Computed values

compound, case, method, remark, stretching force constant between Pt and P (the 4 nearest P) [eV/Å²]
indium phosphide InP, "Pt atom occupying an In lattice site, q = -1", HSE06 hybrid DFT, "rough, as its electronic state depends on the k-points; the force constants are rough", 5.4